First-principles data

| Formula | Symmetry | System | Theory | Remark | Result |
|---|---|---|---|---|---|
| SrMg2SnSi (strontium magnesium tin silicide) | I4mm | (100)-oriented surface, 6.9 Å film | r2SCAN meta-GGA | - | density of states within about 0.2 eV of the Fermi level 0.487 states/eV per atom |
| Y2FeNiGe4 (yttrium iron nickel germanide) | Amm2 | (010)-oriented surface, 6.1 Å film | DFT (PBEsol) | doubtful | density of states within about 0.2 eV of the Fermi level 0.774 states/eV per atom; spin polarisation near the Fermi level -6.16 %; largest spin moment on one atom 2.092 μB |
| Pd5Ag | - | (010) film, about 12 Å thick, with Pt for the outermost Pd | r2SCAN meta-GGA | - | density of states within about 0.2 eV of the Fermi level 1.379 states/eV per atom |
| Ti2NbAl3 intermetallic | P-3m1 | - | DFT (PBEsol) | - | density of states within about 0.2 eV of the Fermi level 0.649 states/eV per atom; shear modulus (Hill average) 56.43 GPa; Young's modulus (Hill average) 146.9 GPa; elastic constant C11 214.5 GPa; elastic constant C12 121.0 GPa; elastic constant C13 38.70 GPa |